Computed values

compound & case & functional & remark & ΔE$_{f}$ [eV] \\
\hline
Mg$_{2}$SeI$_{2}$ & neutral Se-site vacancy (V$_{Se}$) in a sheet, vs. pure elements, 35 atoms/cell & PBEsol+D3 & doubtful: it includes the strain energy of another functional's geometry & 4.55 \\